Computed values

LAK on r2SCAN geometries run on As-doped ZnTe (F-43m, 6.25% of Te sites substituted, 1.1×10²¹ cm⁻³), without spin-orbit coupling, r2SCAN+rVV10 cell size and shape kept as before doping, periodically spaced neutral dopants (remark: not checked against measurements) finished: position of the L conduction-band minimum relative to E_c before doping = 0.256 eV, change in L-valley energy upon doping, measured from the conduction band edge = 0.045 eV